DFT results

- monoclinic WAs₂ (C2/m), substitutional bromine on the arsenic site (6-fold site), 1 in 24: r2SCAN D(E) averaged from about 0.4 eV below to about 0.4 eV above E<sub>F</sub> 0.429 states/eV per atom